crystal; space group; system; theory; remark; result
Ca4ZrPd5; P4/mmm, #123; (101) slab, 10.1 Å thick; HSE06 hybrid DFT; -; vacuum work function 3.37 eV
Hf2Nb16C15; P1, #1; far configuration; WC; -; density of states within about 0.4 eV of the Fermi energy 0.312 states/eV per atom
In5SbP2S3; Pmm2, #25; -; sX-LDA; -; median optical transition energy 4.322 eV
Rh2Cu5; P-1, #2; neutral copper vacancy (next to 9 Cu and 3 Rh), 28-atom supercell, Cu-rich conditions; optPBE-vdW; doubtful: it includes the strain energy of another functional's geometry; ΔEf 1.03 eV
Hf3ZrS8; R-3m, #166; 2D sheet, thickness 1 layer; rMGGAC; -; theoretical direct band gap 1.851 eV
Ca2PN3; Cmce; (001) surface, 16.8 Å film; AM05; -; electron affinity χ 1.16 eV
CoTeBr; Pmmn; sheet, 1 layer; r2SCAN+rVV10; -; "average distance from each atom to its closest neighbor 2.455 Å; thickness d from the bottommost to the topmost atom 5.558 Å; lattice parameter a 3.604 Å; b-axis lattice constant 5.100 Å"
Ta3Mo; P21/m, #11; (010) slab, 4.6 Å thick; r2SCAN meta-GGA; -; surface energy γ 2.74 J/m²